With G0W0@r2SCAN (with r2SCAN's spin-orbit coupling added), we obtain for orthorhombic Bi1 Ga1 Se3 (space group Ama2) a calculated min. direct gap (G0W0, incl. SOC) of 1.91 eV and a calculated ΔE_g (direct minus fundamental, SOC-corrected G0W0) of 0.08 eV.

Calculations on monoclinic Cl6 Ru1 Zn2 (space group C2/m) with G0W0@r2SCAN (with r2SCAN's spin-orbit coupling added) yield a calculated min. direct gap (G0W0, incl. SOC) of 3.77 eV and a calculated ΔE_g (direct minus fundamental, SOC-corrected G0W0) of 0.00 eV.

With G0W0@r2SCAN (with r2SCAN's spin-orbit coupling added), we obtain for tetragonal As4 Cd1 Si2 Zn1 (space group I-4) a calculated min. direct gap (G0W0, incl. SOC) of 1.80 eV and a calculated ΔE_g (direct minus fundamental, SOC-corrected G0W0) of 0.00 eV.

Calculations on rhombohedral Ca1 Pb1 S2 (space group R-3m) with G0W0@r2SCAN (with r2SCAN's spin-orbit coupling added) yield a calculated min. direct gap (G0W0, incl. SOC) of 2.30 eV and a calculated ΔE_g (direct minus fundamental, SOC-corrected G0W0) of 0.00 eV.

With G0W0@r2SCAN (with r2SCAN's spin-orbit coupling added), we obtain for chalcopyrite cadmium germanium phosphide a calculated min. direct gap (G0W0, incl. SOC) of 1.64 eV and a calculated ΔE_g (direct minus fundamental, SOC-corrected G0W0) of 0.00 eV.

Calculations on W2TeSe3 (space group Cmce) with G0W0@r2SCAN (with r2SCAN's spin-orbit coupling added) yield a calculated min. direct gap (G0W0, incl. SOC) of 1.29 eV and a calculated ΔE_g (direct minus fundamental, SOC-corrected G0W0) of 0.03 eV.

With G0W0@r2SCAN (with r2SCAN's spin-orbit coupling added), we obtain for AgMg3Pd(PO4)3 (space group C2/c) a calculated min. direct gap (G0W0, incl. SOC) of 3.65 eV and a calculated ΔE_g (direct minus fundamental, SOC-corrected G0W0) of 0.02 eV.

With G0W0@r2SCAN (with r2SCAN's spin-orbit coupling added), we obtain for Ga6SnO10F2 (space group C2/m) a calculated min. direct gap (G0W0, incl. SOC) of 4.74 eV and a calculated ΔE_g (direct minus fundamental, SOC-corrected G0W0) of 0.21 eV.

With G0W0@r2SCAN, we obtain for chalcopyrite beryllium silicon nitride a calculated min. direct gap (G0W0, incl. SOC) of 5.73 eV and a calculated ΔE_g (direct minus fundamental, SOC-corrected G0W0) of 0.00 eV.

Calculations on tetragonal zinc germanate (space group P4122) with G0W0@r2SCAN (with r2SCAN's spin-orbit coupling added) yield a calculated min. direct gap (G0W0, incl. SOC) of 4.37 eV and a calculated ΔE_g (direct minus fundamental, SOC-corrected G0W0) of 0.04 eV.

With G0W0@r2SCAN (with r2SCAN's spin-orbit coupling added), we obtain for rhombohedral As1 La1 Se1 Sr3 Te2 (space group R3m) a calculated min. direct gap (G0W0, incl. SOC) of 2.48 eV and a calculated ΔE_g (direct minus fundamental, SOC-corrected G0W0) of 0.43 eV.

Calculations on 3C-silicon carbide with G0W0@r2SCAN yield a calculated min. direct gap (G0W0, incl. SOC) of 6.02 eV and a calculated ΔE_g (direct minus fundamental, SOC-corrected G0W0) of 3.45 eV.

Calculations on orthorhombic C3 Ga1 N1 Si3 (space group Pmm2) with G0W0@r2SCAN (with r2SCAN's spin-orbit coupling added) yield a calculated min. direct gap (G0W0, incl. SOC) of 2.79 eV and a calculated ΔE_g (direct minus fundamental, SOC-corrected G0W0) of 0.15 eV.

With G0W0@r2SCAN (with r2SCAN's spin-orbit coupling added), we obtain for tetragonal Be1 Te2 Zn1 (space group I-42d) a calculated min. direct gap (G0W0, incl. SOC) of 2.94 eV and a calculated ΔE_g (direct minus fundamental, SOC-corrected G0W0) of 0.06 eV.

With G0W0@r2SCAN (with r2SCAN's spin-orbit coupling added), we obtain for triclinic La1 Na3 O6 (space group P1) a calculated min. direct gap (G0W0, incl. SOC) of 6.45 eV and a calculated ΔE_g (direct minus fundamental, SOC-corrected G0W0) of 0.02 eV.

Calculations on cubic Al3 In1 P4 (space group P-43m) with G0W0@r2SCAN (with r2SCAN's spin-orbit coupling added) yield a calculated min. direct gap (G0W0, incl. SOC) of 2.64 eV and a calculated ΔE_g (direct minus fundamental, SOC-corrected G0W0) of 0.00 eV.

Calculations on orthorhombic Hf1 Pb2 S4 (space group Pbam) with G0W0@r2SCAN (with r2SCAN's spin-orbit coupling added) yield a calculated min. direct gap (G0W0, incl. SOC) of 1.82 eV and a calculated ΔE_g (direct minus fundamental, SOC-corrected G0W0) of 0.00 eV.

With G0W0@r2SCAN (with r2SCAN's spin-orbit coupling added), we obtain for tetragonal niobium dioxide (space group I41/a) a calculated min. direct gap (G0W0, incl. SOC) of 1.23 eV and a calculated ΔE_g (direct minus fundamental, SOC-corrected G0W0) of 0.24 eV.

Calculations on triclinic O13 Te5 Y2 (space group P-1) with G0W0@r2SCAN (with r2SCAN's spin-orbit coupling added) yield a calculated min. direct gap (G0W0, incl. SOC) of 4.92 eV and a calculated ΔE_g (direct minus fundamental, SOC-corrected G0W0) of 0.08 eV.

With G0W0@r2SCAN (with r2SCAN's spin-orbit coupling added), we obtain for monoclinic Ga4 S3 Se5 Zn2 (space group P21) a calculated min. direct gap (G0W0, incl. SOC) of 2.70 eV and a calculated ΔE_g (direct minus fundamental, SOC-corrected G0W0) of 0.00 eV.

Calculations on anorpiment (arsenic trisulfide) (space group P-1) with G0W0@r2SCAN (with r2SCAN's spin-orbit coupling added) yield a calculated min. direct gap (G0W0, incl. SOC) of 3.22 eV and a calculated ΔE_g (direct minus fundamental, SOC-corrected G0W0) of 0.24 eV.

Calculations on trigonal Cd1 F6 Pb1 Sr1 (space group P-3m1) with G0W0@r2SCAN (with r2SCAN's spin-orbit coupling added) yield a calculated min. direct gap (G0W0, incl. SOC) of 6.98 eV and a calculated ΔE_g (direct minus fundamental, SOC-corrected G0W0) of 1.10 eV.

With G0W0@r2SCAN (with r2SCAN's spin-orbit coupling added), we obtain for orthorhombic Ge4 Hf1 O10 (space group Pnnm) a calculated min. direct gap (G0W0, incl. SOC) of 5.55 eV and a calculated ΔE_g (direct minus fundamental, SOC-corrected G0W0) of 0.00 eV.

With G0W0@r2SCAN (with r2SCAN's spin-orbit coupling added), we obtain for Cd3BeO4 (space group P-43n) a calculated min. direct gap (G0W0, incl. SOC) of 1.54 eV and a calculated ΔE_g (direct minus fundamental, SOC-corrected G0W0) of 0.02 eV.